Computed values

1. Si2H6 adsorbed on Mo/Si-terminated tetragonal MoSi2(110): rev-vdW-DF2 (remark: an adsorbate has partly split) change in zero-point energy upon adsorption -0.01 eV, sum of net atomic Bader charges over the adsorbate -0.47 e, ΔΦ upon adsorption (1 adsorbate per 1.25 nm²) 0.10 eV, largest harmonic frequency of the adsorbed species 2119 cm⁻¹